Calculated properties

| Compound | Case | Method | Remark | ΔE‡ relative to the separated reactants [eV] | Activation barrier from the adsorbed state [eV] | ΔE$_{TS}$, inhibited minus uninhibited surface, each at its best site [eV] |
|---|---|---|---|---|---|---|
| a-HfO$_2$ with a surface OH coverage of 6.7 per nm² | reaction O-H* + LaCp3 → O-La(C5H5)2* + CpH (LaCp3 = tris(cyclopentadienyl)lanthanum) at a full inhibitor layer of aniline (bound by aniline + OH* → C6H6N* + H2O; 4.2 per nm²), surface cell area 1.19 nm² | rev-vdW-DF2//r2SCAN+rVV10 | not checked against measurements; a surface atom is drawn up, over an unknown barrier; an unconfirmed saddle; one patch of a glass that a learned potential made | 1.89 | 2.65 | 2.77 |